DFT results

LAK with a full core hole on r2SCAN geometries gives the O atom (of those within 4 Å) whose 1s level changes most at an O vacancy (charge +2) in amorphous-phase InGaZnO₄ (remark: such values missed their lab check; a learned potential made the glass; some sites include a lasting rearrangement of the glass) a shift of the onset of the O K-edge absorption (relative to the same atom without the defect, highest of 71 sites) of 1.01 eV, a scatter (1σ) of the shift of the onset of the O K-edge absorption (over 71 sites) of 0.37 eV, a shift of the onset of the O K-edge absorption (relative to the same atom without the defect, mean over the 5 sites where it's bonded to 2 In and 1 Ga) of -0.50 eV and a shift of the onset of the O K-edge absorption (relative to the same atom without the defect, mean over the 3 sites where it's bonded to 3 In) of -0.14 eV.

r2SCAN with half a core hole predicts that an O atom (of a hydroxyl; neighbours In at 2.25 Å (which has 5 O), In at 2.29 Å (6 O), In at 2.32 Å (6 O); H at 0.971 Å; 0.97 Å from the defect) at interstitial H (charge +1; as a hydroxyl; nearest metals Zn at 2.4 Å, In at 2.6 Å, Zn at 2.8 Å, In at 2.9 Å and In at 2.9 Å) in indium zinc oxide (amorphous, 2 In per 1 Zn) (remark: such values missed their lab check; a learned potential made the glass) has a shift of the onset of the O K-edge absorption (relative to the same atom without the defect) of 2.41 eV and a shift of the centroid of the O K-edge absorption (relative to the same atom without the defect) of 1.71 eV.

r2SCAN with a full core hole predicts that an O atom (neighbours Zn at 1.98 Å (which has 4 O), Zn at 2.00 Å (5 O), Zn at 2.08 Å (4 O), In at 2.18 Å (5 O); 2.71 Å from the defect) at an O vacancy (charge +2; the missing O was bonded to 2 In and 1 Zn; nearest metals Zn at 2.3 Å, In at 2.3 Å, In at 2.8 Å, In at 3.1 Å and In at 3.2 Å) in amorphous In-Ga-Zn oxide (In:Ga:Zn = 2:1:3) (remark: such values missed their lab check; a learned potential made the glass) has a shift of the onset of the O K-edge absorption (relative to the same atom without the defect) of -0.33 eV and a shift of the centroid of the O K-edge absorption (relative to the same atom without the defect) of 0.13 eV.

r2SCAN with half a core hole gives an O atom (of a hydroxyl; neighbours Ga at 1.97 Å (which has 4 O), Zn at 1.98 Å (4 O); H at 0.979 Å; 0.98 Å from the defect) at interstitial H (charge +1; as a hydroxyl; nearest metals Zn at 2.3 Å, Ga at 2.4 Å, Ga at 2.8 Å, Zn at 3.0 Å and Zn at 3.1 Å) in gallium zinc oxide (amorphous, 1 Ga per 2 Zn) (remark: such values missed their lab check; a learned potential made the glass; includes a lasting rearrangement of the glass) a shift of the onset of the O K-edge absorption (relative to the same atom without the defect) of 2.12 eV and a shift of the centroid of the O K-edge absorption (relative to the same atom without the defect) of 1.06 eV.

r2SCAN with a full core hole predicts that an O atom (of a hydroxyl; neighbours Ga at 2.10 Å (which has 6 O), In at 2.29 Å (6 O), Zn at 2.32 Å (5 O); H at 0.989 Å; 0.99 Å from the defect) at interstitial H (charge +1; as a hydroxyl; nearest metals Ga at 2.5 Å, Zn at 2.6 Å, Zn at 2.8 Å, In at 2.9 Å and In at 2.9 Å) in amorphous 2:3:1 indium-gallium-zinc oxide (remark: such values missed their lab check; a learned potential made the glass) has a shift of the onset of the O K-edge absorption (relative to the same atom without the defect) of 1.89 eV and a shift of the centroid of the O K-edge absorption (relative to the same atom without the defect) of 0.52 eV.

LAK with a full core hole on r2SCAN geometries predicts that an O atom (neighbours Ga at 1.78 Å (which has 4 O), Ga at 1.86 Å (5 O); 2.41 Å from the defect) at an O vacancy (charge +2; the missing O was bonded to 3 Ga; nearest metals Ga at 1.9 Å, Ga at 2.2 Å, Ga at 2.8 Å, Ga at 3.0 Å and Ga at 3.3 Å) in indium gallium oxide (amorphous, 1 In per 5 Ga) (remark: such values missed their lab check; a learned potential made the glass; includes a lasting rearrangement of the glass) has a shift of the onset of the O K-edge absorption (relative to the same atom without the defect) of -1.20 eV and a shift of the centroid of the O K-edge absorption (relative to the same atom without the defect) of -0.44 eV.

LAK with a full core hole on r2SCAN geometries gives an O atom (of a hydroxyl; neighbours Ga at 1.91 Å (which has 5 O), Zn at 2.07 Å (5 O); H at 0.971 Å; 0.97 Å from the defect) at interstitial H (charge +1; as a hydroxyl; nearest metals Ga at 2.3 Å, Ga at 2.4 Å, Zn at 2.5 Å, Zn at 2.9 Å and Ga at 3.1 Å) in amorphous In-Ga-Zn oxide (In:Ga:Zn = 1:3:2) (remark: such values missed their lab check; a learned potential made the glass; includes a lasting rearrangement of the glass) a shift of the onset of the O K-edge absorption (relative to the same atom without the defect) of 1.50 eV and a shift of the centroid of the O K-edge absorption (relative to the same atom without the defect) of 1.02 eV.

r2SCAN with a full core hole gives an O atom (of a hydroxyl; neighbours Ga at 2.03 Å (which has 5 O), In at 2.22 Å (6 O), In at 2.23 Å (5 O); H at 0.963 Å; 0.96 Å from the defect) at interstitial H (charge +1; as a hydroxyl; nearest metals Zn at 2.4 Å, Ga at 2.5 Å, Ga at 2.5 Å, In at 2.7 Å and In at 2.8 Å) in amorphous 1:4:1 indium-gallium-zinc oxide (remark: such values missed their lab check; a learned potential made the glass) a shift of the onset of the O K-edge absorption (relative to the same atom without the defect) of 2.42 eV and a shift of the centroid of the O K-edge absorption (relative to the same atom without the defect) of 1.09 eV.

r2SCAN with half a core hole gives an O atom (of a hydroxyl; neighbours Ga at 1.92 Å (which has 4 O), Ga at 1.98 Å (4 O); H at 0.977 Å; 0.98 Å from the defect) at interstitial H (charge +1; as a hydroxyl; nearest metals Ga at 2.4 Å, Ga at 2.5 Å, Ga at 2.5 Å, Ga at 2.6 Å and In at 3.2 Å) in indium gallium oxide (amorphous, 1 In per 1 Ga) (remark: such values missed their lab check; a learned potential made the glass) a shift of the onset of the O K-edge absorption (relative to the same atom without the defect) of 1.64 eV and a shift of the centroid of the O K-edge absorption (relative to the same atom without the defect) of 1.25 eV.

LAK with a full core hole on r2SCAN geometries predicts that an O atom (neighbours Ga at 1.82 Å (which has 5 O), Zn at 1.89 Å (4 O), Zn at 1.99 Å (3 O); 2.48 Å from the defect) at an O vacancy (charge 0; the missing O was bonded to 2 Ga and 2 Zn; nearest metals Zn at 1.6 Å, Ga at 1.6 Å, Zn at 2.2 Å, Ga at 2.3 Å and Ga at 3.2 Å) in gallium zinc oxide (amorphous, 5 Ga per 1 Zn) (remark: such values missed their lab check; a learned potential made the glass) has a shift of the onset of the O K-edge absorption (relative to the same atom without the defect) of -0.46 eV and a shift of the centroid of the O K-edge absorption (relative to the same atom without the defect) of -0.68 eV.

LAK with a full core hole on r2SCAN geometries gives an O atom (of a hydroxyl; neighbours Ga at 1.90 Å (which has 5 O), Zn at 2.02 Å (4 O); H at 0.973 Å; 0.97 Å from the defect) at interstitial H (charge +1; as a hydroxyl; nearest metals Ga at 2.4 Å, Ga at 2.4 Å, Zn at 2.5 Å, Zn at 2.6 Å and Zn at 2.9 Å) in amorphous Ga-Zn oxide (Ga:Zn = 1:1) (remark: such values missed their lab check; a learned potential made the glass) a shift of the onset of the O K-edge absorption (relative to the same atom without the defect) of 1.73 eV and a shift of the centroid of the O K-edge absorption (relative to the same atom without the defect) of 0.65 eV.

r2SCAN with half a core hole gives an O atom (of a hydroxyl; neighbours Zn at 2.03 Å (which has 4 O), Zn at 2.11 Å (5 O), In at 2.18 Å (6 O); H at 0.983 Å; 0.98 Å from the defect) at interstitial H (charge +1; as a hydroxyl; nearest metals In at 2.5 Å, Zn at 2.5 Å, Zn at 2.5 Å, Ga at 2.9 Å and In at 3.2 Å) in amorphous 1:1:2 indium-gallium-zinc oxide (remark: such values missed their lab check; a learned potential made the glass) a shift of the onset of the O K-edge absorption (relative to the same atom without the defect) of 2.29 eV and a shift of the centroid of the O K-edge absorption (relative to the same atom without the defect) of 1.04 eV.